With optB86b-vdW, we obtain for a sheet of WMo2ReS8 a work function of 4.45 eV.